Calculations on a surface Cu atom (bonded to 9 Cu, and to O of the adsorbate; 0.1 Å above the adsorbate-free surface's top heavy atom) beside intact adsorbed ethylene glycol on adsorbate-free Cu (111) facet (coverage 1.14 per nm²) with r²SCAN on r²SCAN+rVV10 geometries yield an initial-state Bader charge of Cu (no core hole) of 0.16 e and a QTAIM charge of Cu in the presence of the core hole, including the hole's charge of 0.66 e.